Calculated properties

formula, system, theory, remark, shortest In-O bond distance [Å], maximum In–O bond length [Å], shortest surface–adsorbate In–O distance [Å], length of the longest indium–oxygen bond to the adsorbed species [Å]
fluorinated (111)-oriented bixbyite In2O3 surface with 3.4 μ-F per nm², "surface In atom (bonded to 5 O, and to 2 O of the adsorbate; 1.5 Å below the adsorbate-free surface's top heavy atom) beside reacted hexafluoroacetylacetone (enol) (split into C5HF6O2 (on In) and H (on O)), θ = 0.56 nm⁻²", r²SCAN+rVV10, other products may be lower, 2.09, 2.32, 2.28, 2.39